Simulation summary

## α-aluminum(III) oxide in R-3c, O–O complex (O_i–O_i), charge 0, C2 symmetry, atom: the other of the defect's two O, with 1 O and 2 Al as neighbours
r2SCAN results
remark: the structure may be metastable in r2SCAN
ω_E (stiffest axis, all other atoms clamped): 981 cm^-1
Einstein wavenumber along the intermediate principal axis (all other atoms fixed): 689 cm^-1
Einstein wavenumber along the softest principal axis (all other atoms fixed): 338 cm^-1

## amorphous InGaZnO4 (cooled at 3 K/ps), Zn atom (bonded to 4 O; 3.64 Å from the defect) at an O vacancy holding one H (charge -1; as H on metal; the missing O was bonded to 2 In and 1 Zn; nearest metals In at 1.8 Å, In at 1.8 Å, Zn at 2.0 Å, Ga at 3.0 Å and Ga at 3.4 Å)
LAK on r2SCAN geometries results
remark: such values missed their lab check; a learned potential made the glass; metals trap two of the electrons, and in HSE06 such forms are almost never as stable as charge +1
⁶⁷Zn quadrupole coupling C_Q (eQV_zz/h): 30.7 MHz